Calculated properties

When Mg3SOSe in #9 is calculated with PBE0, the theoretical band gap is 3.39 eV.
When BiGaSb2S6 in #160 (with the lattice vectors of BiInSb2S6) is calculated with HSE06+D3(BJ), the theoretical band gap is 0.94 eV.
We ran DD-RSH-CAM on BaCdOPo in #186 (ε_biax = +1.5% in the (10-10) plane) (remark: doubtful: the k-mesh, or the interpolation on it, may be too coarse) and found that its theoretical band gap is 1.40 eV.
We ran evGW0@r²SCAN on CaF2 in Fm-3m (-2.25% uniaxial strain along [111], other dimensions held) and found that its theoretical band gap is 11.38 eV. Measurements on unstrained CaF2 (fluorite, Fm-3m) find a band gap of 12.0 eV.
We ran GFN1-xTB (tight binding) on Ag2CdI4 in #121 (ε_biax = +1.2% in the (100) plane) and found that its theoretical band gap is 2.72 eV.
We ran r²SCAN-L on LuBiV2O8 in I-4 and found that its theoretical band gap is 2.42 eV.
When MgBePH in #156 is calculated with HSEsol, the theoretical band gap is 0.00 eV.
We ran DFT-HSE06 on CsAgAu2Se2 in #12 and found that its theoretical band gap is 2.34 eV.